{"formula": "clean (0001) surface of hexagonal La2O3", "case": "O atom (bonded to H and C, and to 2 La of the surface) of intact adsorbed HCOOH, areal coverage of 0.83 per square nanometer", "xc": "r2SCAN ΔSCF on r2SCAN+rVV10 geometries", "remark": "its lab check passed, but had no case like this; at best metastable, as a reacted form is lower; a bond of the surface opens; a little less sure, as it converged slowly", "core-level O 1s binding energy (from the vacuum level of the adsorbate-free surface, calibrated to one measured line) [eV]": 537.00}
{"formula": "wurtzite AlN", "sg": "P63mc", "case": "Be on Al's site next to Ca on Al's site, charge -1, spin 1/2, about C1 symmetry, nucleus: Al with 4 N at 1.86 to 1.90 Å, 1.9 Å from the atom with the most spin", "xc": "PBEsol on HSE06 geometries", "quadrupole coupling eQVzz/h of ²⁷Al [MHz]": -3.97, "net spin on the atom (in its Voronoi cell) [electrons]": 0.001}
{"formula": "InP", "case": "beryllium-for-indium substitution paired with a magnesium-for-indium substitution (BeIn–MgIn), charge 0, Cs symmetry, local vibrational mode: the highest of 11 found about its light atoms", "xc": "DFT-r2SCAN", "remark": "the defect has a further local mode, which wasn't calculated; further local modes may be missing", "share of the mode's kinetic energy (on the defect's Be)": 0.85, "share of the mode's kinetic energy (on a P 2.21 Å from the defect's Be)": 0.06, "share of the mode's kinetic energy (on a P 2.24 Å from the defect's Be)": 0.05, "share of the mode's kinetic energy (on a P 2.19 Å from the defect's Be, the higher in share of 2 such)": 0.02, "share of the mode's kinetic energy (on a P 2.19 Å from the defect's Be, the lower in share of 2 such)": 0.02, "angle of the motion from a ⟨100⟩ direction (for the defect's Be) [degrees]": 2}
{"formula": "HfSiO4", "sg": "I4_1/amd", "case": "titanium-for-hafnium substitution paired with an oxygen-site vacancy (TiHf–VO), ground-state configuration in each charge state", "xc": "DFT-r2SCAN", "remark": "not checked against measurements", "relaxation volume (charge +1, Fermi level at the valence band top) [Å³]": -0.6, "relaxation volume (charge +1, Fermi level at the conduction band bottom) [Å³]": 3.4}
{"formula": "zinc blende ZnO with Li on 25% of the cation sites and B on 25% of the cation sites", "case": "stress-free, one quasi-random Zn24Li12B12O48 cell", "xc": "DFT-r2SCAN", "remark": "not checked against measurements", "energy relative to the wurtzite phase [meV per formula unit]": 11.3}
{"formula": "interstitial N in the subsurface of Al-terminated Al3Ti(110)", "case": "weakest-bound N at 10.0 atoms/nm² (7/cell), most stable site at 2.15–5 Å depth, others still adsorbed", "xc": "BEEF-vdW on rescaled rev-vdW-DF2 geometries", "remark": "the same calculation in rev-vdW-DF2 missed its lab check on pure metals; the layer reconstructs the surface, and other reconstructions may be lower; a whole plane shifted sideways, so it may depend on the slab's size; reference state: metastable, as a structure with a displaced host atom lies over 1 eV lower", "energy relative to N on the surface [eV]": 0.11}
{"formula": "the reaction CO* → C* + O* on Ir(111) precovered with 7.8 CO per nm²", "case": "1.03 nm² cell", "xc": "harmonic transition-state theory on optB88-vdW//rev-vdW-DF2", "remark": "the same calculation in rev-vdW-DF2 missed its lab check on clean surfaces' barriers; the layer rearranges into a higher form than its reference, and a lower one may exist", "log10 of the forward rate constant in s⁻¹ (200 °C)": -23.4, "log10 of the forward rate constant in s⁻¹ (300 °C)": -17.2, "log10 of the forward rate constant in s⁻¹ (400 °C)": -12.8, "log10 of the backward rate constant in s⁻¹ (300 °C, per site at unit coverages)": -3.1, "log10 of the reaction probability per collision from the gas (300 °C, if the layer doesn't block it)": -19.8}
{"formula": "elementary step SiH3CH3* → SiH2CH3* + H* on NiSi(111) (Ni/Si termination) precovered with 1.9 cyclopentadienyl (Cp) per nm²", "case": "A = 1.54 nm²", "xc": "harmonic transition-state theory on rev-vdW-DF2", "remark": "this method missed its lab check on clean surfaces' barriers; an adsorbed state may be short-lived", "log10 of the forward rate constant in s⁻¹ (200 °C)": 9.2, "log10 of the forward rate constant in s⁻¹ (300 °C)": 9.4, "log10 of the forward rate constant in s⁻¹ (400 °C)": 9.6}
{"formula": "zincblende SiGe", "case": "cobalt-for-silicon substitution (CoSi), an ordered alloy, charge 0, spin 1/2, about C3v symmetry, nucleus: Ge with 4 Si at 2.39 to 2.40 Å, 6.05 Å from the atom with the most spin, mean of 3 alike", "xc": "DFT-HSE06", "remark": "may be spin-contaminated; the isotropic part lacks core polarization", "isotropic ⁷³Ge hyperfine coupling a [MHz]": -5.22, "axial ⁷³Ge hyperfine coupling b (A∥ = a + 2b) [MHz]": -0.65}
{"formula": "α-cristobalite SiO2(101) surface with 4.9 single silanol groups per nm²", "case": "gain peak (mostly the O-H stretch of hydrogen-bonded OH bonded to Si) in the infrared difference spectrum (after less before, reacting groups only, field normal to the surface, 20 cm-1 line width) of the step O-H* + Hf(MeCp)2Me(OMe) → O-Hf(MeCp)2Me* + MeOH, simulation cell of 1.6 nm²", "xc": "r2SCAN+rVV10", "remark": "such values missed their lab check in r2SCAN+rVV10; the product may have lower forms", "harmonic wavenumber [cm-1]": 3594}
{"formula": "glassy ZrSiO4", "case": "one H2O molecule, static, min.-energy site, 1 cell, d(center–nearest atom) = 2.28 Å in pristine glass, min. contact d(H···O) = 1.59 Å", "xc": "r2SCAN+rVV10", "remark": "a learned potential made the glass; bonds of the glass change; for the intact gas, which may also react with the glass", "harmonic wavenumber of the guest with the glass held still (highest mode) [cm-1]": 3080, "harmonic wavenumber of the guest with the glass held still (2nd highest mode) [cm-1]": 3030, "harmonic wavenumber of the guest with the glass held still (3rd highest mode) [cm-1]": 1660, "harmonic wavenumber of the guest with the glass held still (4th highest mode) [cm-1]": 980, "harmonic wavenumber of the guest with the glass held still (5th highest mode) [cm-1]": 940, "harmonic wavenumber of the guest with the glass held still (6th highest mode) [cm-1]": 750}
{"formula": "bare zinc-blende ZnS(110)", "case": "etch step *Zn + *SH + HBr(g) → *Zn-Br + H2S(g) (HBr turning SH into H2S; once the site has reacted with 1 HBr), cell area 1.22 nm²", "xc": "transition-state theory on HSE06-D3(BJ)//r2SCAN+rVV10", "remark": "not checked against measurements; a higher saddle may lie on the way; a lower path may exist; the barrier may be largely the molecule's release from another site; the saddle may be that of another motion", "log10 of the rate of crossing the barrier in s⁻¹ (from the gas at 1 Torr, per free site, 250 °C)": 0.0, "log10 of the rate of crossing the barrier in s⁻¹ (from the gas at 1 Torr, per free site, 600 °C)": 1.4, "log10 of the rate constant of crossing the barrier in s⁻¹ (from the adsorbed state, 25 °C)": -3.7, "log10 of the rate constant of crossing the barrier in s⁻¹ (from the adsorbed state, 250 °C)": 3.7, "log10 of the rate constant of crossing the barrier in s⁻¹ (from the adsorbed state, 600 °C)": 7.6}
{"formula": "Sn-O bond-breaking step in wet etching of a tin-oxo resist by aqueous H3PO4 (cluster model Sn(CH3)(OH)2-OSn(OH)2CH3)", "case": "plus 3 explicit H2O, etchant conc. 1 M, route beginning with attachment of the incoming group to the metal", "xc": "r2SCAN-D4/SMD//B3LYP-D4", "remark": "this method missed its lab check; no saddle was found, so a constrained structure stands in for it; includes the metal's uptake of water; the metal may hold too few waters; forms with a further bridge, which can be much lower, were left out", "Gibbs energy of the second transition state relative to the separated reactants (Sn-O breaks, 25 °C) [kJ/mol]": -32.4}
{"formula": "Ru2Al3", "sg": "I4/mmm", "case": "randomly placed interstitial C atoms, 6.0 per 100 lattice sites", "xc": "r2SCAN on PBEsol geometries", "density of states at the Fermi level [states/(eV atom)]": 0.28}
{"formula": "reaction MoCp2Cl2* → MoCp2Cl* + Cl* on Mo(110) precovered with 11.4 H per nm²", "case": "A = 1.75 nm²", "xc": "RPBE//rev-vdW-DF2", "remark": "an adsorbed state may be short-lived; the top lies below the separated reactants or products", "activation barrier from the adsorbed reactant [eV]": -0.07}
{"formula": "the aqueous cleavage of the Si-O bond of Si(OH)3-OTi(OH)3 (a cluster model of a silicate of Ti) by H3PO4", "case": "3 further explicit waters, etchant at 1 mol/L, associative path", "xc": "r2SCAN-D4/SMD//B3LYP-D4", "remark": "this method missed its lab check; includes the metal's uptake of water; the metal may hold too few waters; forms with a further bridge, which can be much lower, were left out", "Gibbs energy of the reactant complex relative to the separated reactants (25 °C) [kJ/mol]": -26.9, "Gibbs energy of the first transition state relative to the separated reactants (Si-O forms, 25 °C) [kJ/mol]": 18.4, "Gibbs energy of the intermediate relative to the separated reactants (adduct, 25 °C) [kJ/mol]": 12.7, "Gibbs energy of the second transition state relative to the separated reactants (Si-O breaks, 25 °C) [kJ/mol]": 37.9, "Gibbs energy of the product complex relative to the separated reactants (25 °C) [kJ/mol]": -0.5}
{"formula": "bare (111)-oriented copper surface", "case": "O atom (bonded to C and Si) of intact adsorbed SiMe(OMe)3, areal coverage of 1.14 per square nanometer", "xc": "r2SCAN on r2SCAN+rVV10 geometries", "remark": "the hole is probably overscreened in this small cell; a charge-transfer final state, so the main line may lie higher", "Bader charge of O (with the core hole, counting its charge) [e]": -0.81, "adsorbate's gain of Bader electrons with the core hole (which overstates the charge transfer)": 0.43}
{"formula": "indium gallium oxide (amorphous, 3 In per 1 Ga)", "case": "O atom (bonded to 4 In; 2.94 Å from the defect) at interstitial H (charge -1; as a hydroxyl; nearest metals In at 2.6 Å, In at 2.6 Å, In at 3.0 Å, In at 3.0 Å and Ga at 3.2 Å)", "xc": "LAK on r2SCAN geometries", "remark": "such values missed their lab check; a learned potential made the glass; it may ionize in a larger cell; metals trap two of the electrons, and in HSE06 such forms are almost never as stable as charge +1; includes a lasting rearrangement of the glass", "quadrupole coupling C_Q of ¹⁷O [MHz]": -1.95}
{"formula": "EtOH adsorbed on bare anatase TiO2(001)", "case": "undissociated, 0.78 molecules/nm²", "xc": "rev-vdW-DF2//r2SCAN+rVV10", "remark": "the real surface's reconstruction is left out; the surface is metastable, as it has a lower form; at best metastable, as a reacted form is lower in r2SCAN+rVV10; a bond of the surface opens", "adsorption energy (negative if bound) [eV]": -1.02}
{"formula": "W", "sg": "Im-3m", "case": "ordered alloy with titanium at a site fraction x = 1/16 on the tungsten sublattice, uncharged W15Ti ordered cell, symmetry Pm-3m, pulled along [100] under uniaxial stress", "xc": "DFT-r2SCAN", "true tensile stress (at 1% tensile strain) [GPa]": 4.23, "true tensile stress (at 2.5% tensile strain) [GPa]": 10.1, "true tensile stress (at 5% tensile strain) [GPa]": 18.2, "true tensile stress (at 7.5% tensile strain) [GPa]": 24.2, "true tensile stress (at 10% tensile strain) [GPa]": 28.4, "true tensile stress (at 12.5% tensile strain) [GPa]": 31.5}
{"formula": "bare (110)-oriented tantalum surface", "case": "ordered monolayer of the carboxylic acid C13H10O2 (R-COOH → RCOO* + ½ H2, R = biphenyl-4-yl), coverage 4.35 molecules nm⁻², 2 per surface cell", "xc": "r2SCAN+rVV10 on rev-vdW-DF2 geometries", "remark": "this kind of calculation missed its lab check; such changes were mostly too negative; a carboxylate has bent over, and binds through its carbon too", "change in work function on coating [eV]": -1.35}
{"formula": "GaAl7N8", "sg": "Cm", "case": "manganese-for-aluminum substitution (MnAl), chemically ordered alloy, 4b site, 4 N neighbors, mean bond length 1.89 Å", "xc": "DD-RSH-CAM", "remark": "this method missed its lab check on levels", "emission width at 300 K (electron capture at charge 0) [eV]": 0.67}
{"formula": "aqueous cleavage of the Ga-O bond of Ga(OH)2(H2O)-OIn(OH)2(H2O) (a cluster model of an oxide of In, Ga, Zn or Sn, such as IGZO or ITO) by F⁻", "case": "plus 3 explicit H2O, etchant conc. 1 M, route beginning with attachment of the incoming group to the metal", "xc": "ωB97M-V/C-PCM//B3LYP-D4", "remark": "this method missed its lab check; the metal has fewer neighbors than in many solids, so may react far more easily than its film; the metal may hold too few waters; ωB97M-V's barriers on metals are below measured ones; forms with a further bridge, which can be much lower, were left out", "Gibbs energy barrier at 25 °C (largest rise from the reactants or any minimum reached first) [kJ/mol]": 27.0}
{"formula": "zinc-blende GaAs", "sg": "F-43m", "case": "Bi on Ga's site, net spin 1 μB at charge +1 and 0 μB at charge 0", "xc": "DD-r2SCAN", "remark": "such barriers missed their lab check, and real ones can be far lower", "classical capture barrier from the configuration-coordinate curves (electron capture at charge +1) [eV]": 0.55, "Marcus capture barrier (electron capture at charge +1) [eV]": 0.57, "classical capture barrier from the configuration-coordinate curves (hole capture at charge 0) [eV]": 1.28, "Marcus capture barrier (hole capture at charge 0) [eV]": 1.04}